Simulation summary

β-phase ZrF₄(1̄11), reaction Zr* + 4 F* + 3 Al(CH3)3(g) → Zr vacancy + ZrF(CH3)3(g) + 3 AlF(CH3)2(g) at a top Zr atom (originally bonded to 6 F), A = 1.80 nm² per surface cell; HSE06-D3(BJ)//r2SCAN+rVV10 (remark: r2SCAN+rVV10 missed its lab check on which materials etch); overall energy of reaction per atom etched: 3.37 eV